First-principles data

According to G0W0@ωB97X-D3(BJ)//ωB97X-D3(BJ), gaseous GaCl2I (name: dichloroiodogallium) (remark: not checked against measurements) has an ionisation energy of occupied level 2, counted from the highest, degenerate levels grouped of 11.7 eV, an ionisation energy of occupied level 3, counted from the highest, degenerate levels grouped of 12.1 eV, an ionisation energy of occupied level 4, counted from the highest, degenerate levels grouped of 12.8 eV, an ionisation energy of occupied level 5, counted from the highest, degenerate levels grouped of 13.1 eV, an ionisation energy of occupied level 6, counted from the highest, degenerate levels grouped of 13.6 eV and an ionisation energy of occupied level 7, counted from the highest, degenerate levels grouped of 15.9 eV.

According to G0W0@ωB97X-D3(BJ)//ωB97X-D3(BJ), gaseous SnMe3(iPr) (name: isopropyltrimethyltin) (remark: not checked against measurements) has an ionisation energy of occupied level 2, counted from the highest, degenerate levels grouped of 10.0 eV, an ionisation energy of occupied level 3, counted from the highest, degenerate levels grouped of 12.1 eV, an ionisation energy of occupied level 4, counted from the highest, degenerate levels grouped of 12.1 eV, an ionisation energy of occupied level 5, counted from the highest, degenerate levels grouped of 13.7 eV, an ionisation energy of occupied level 6, counted from the highest, degenerate levels grouped of 14.0 eV and an ionisation energy of occupied level 7, counted from the highest, degenerate levels grouped of 14.3 eV.